Calculated properties

Crystal & Space group & System & measured & Method & Remark & E_surf [J/m2] \\
\hline
BiCuSeO(100) & P4/nmm, No. 129 & 7.9 Å thin film & - & PBE+D3 & doubtful: it includes the strain energy of another functional's geometry & 0.73 \\
KSbSe2(001) & P2/c, No. 13 & 18.8 Å thin film & - & SCAN & doubtful: it includes the strain energy of another functional's geometry & 0.16 \\
thallium arsenic selenide(11-20) & R3m, No. 160 & 14.6 Å thin film & - & PBEsol & - & 0.26 \\
TiAl4(001) & Immm, No. 71 & 14.0 Å thin film & - & CHGNet 0.3.0 (machine-learned potential) & - & 0.70 \\
wurtzite indium antimonide(11-20) & P6_3mc, No. 186 & 9.2 Å thin film & - & PBEsol & - & 0.38 \\
ScPdZnAl & F-43m & (110) surface, 4.5 Å film & - & PBE & - & 1.16 \\
MgTiN2(001) & Pnma, No. 62 & 7.1 Å thin film & - & PBE+rVV10L & doubtful: it includes the strain energy of another functional's geometry & 1.57 \\
CdMnSe2 & R3m & (11-20) surface, 4.3 Å film & - & PBE & - & 0.27 \\
magnesium titanate(001) & C2/m, No. 12 & 17.8 Å thin film & - & r²SCAN & doubtful: it includes the strain energy of another functional's geometry & 0.92 \\
ordered In0.5Ga0.5N(010) & Cm, No. 8 & 6.7 Å thin film & - & PBEsol & - & 1.50 \\
strontium hydride(111) & Fm-3m, No. 225 & 10.2 Å thin film & - & WC & doubtful: it includes the strain energy of another functional's geometry & 0.35 \\
GeSi2N4 & P21/m & (010) surface, 4.5 Å film & - & LDA & doubtful: it includes the strain energy of another functional's geometry & 2.94 \\
CdZn3O4 & Cm & (010) surface, 8.3 Å film & - & SevenNet-0 (machine-learned potential) & - & 0.72 \\
hexagonal palladium silicide(10-10) & - & 22.4 Å thin film & - & PET-OMAD-S (machine-learned potential) & - & 1.69 \\
WC-type molybdenum phosphide(11-20) & - & 8.1 Å thin film & - & RPBE & doubtful: it includes the strain energy of another functional's geometry & 2.29 \\
Ti3Pt3Ge2Si & P3m1 & (11-20) surface, 4.2 Å film & - & PBE & - & 1.78 \\
YSc4N5(110) & I4/mmm, No. 139 & 6.9 Å thin film & - & PW91 & doubtful: it includes the strain energy of another functional's geometry & 1.08 \\
ordered Hf0.25Zr0.75(0001) & P6_3/mmc, No. 194 & 10.2 Å thin film & - & PBEsol & - & 1.82 \\
molybdenum(110) & - & 8.9 Å thin film & Mo (bcc, Im-3m): mean surface energy = 2.2 J/m² & r²SCAN & - & 3.08 \\
TiPtSi2(100) & Pmn2_1, No. 31 & 8.1 Å thin film & - & MACE-MPA-0 (machine-learned potential) & - & 1.23 \\
ordered Mg0.5Zn0.5O(110) & P4/mmm, No. 123 & 4.3 Å thin film & - & MACE-MPA-0 (machine-learned potential) & - & 0.70 \\
MgCu2TiO4 & C2/m & (010) surface, 7.6 Å film & - & PBE & - & 0.93 \\
ordered Ga0.2Al0.8P0.4Sb0.6(11-20) & R3m, No. 160 & 8.3 Å thin film & - & PBE+D3 & doubtful: it includes the strain energy of another functional's geometry & 0.67 \\
SnHfO4(110) & I4_1md, No. 109 & 7.3 Å thin film & - & r²SCAN & - & 1.53 \\